Computed values

We ran r2SCAN+rVV10 on the 193Ir Mössbauer effect in PtIrTe3 (R-3m, No. 166) and found that its quadrupole splitting ΔEQ of Ir is 1.11 mm/s, its electric field gradient (EFG) Vzz at iridium nuclei is 7.22 ×10²¹ V/m² and its (Vxx − Vyy)/Vzz at the Ir site is 0.00.
We ran r2SCAN meta-GGA on the 197Au Mössbauer effect in YAu2Al5 (Immm, No. 71) and found that its quadrupole splitting ΔEQ of Au is -0.50 mm/s, its electric field gradient (EFG) Vzz at gold nuclei is -4.52 ×10²¹ V/m² and its (Vxx − Vyy)/Vzz at the Au site is 0.50.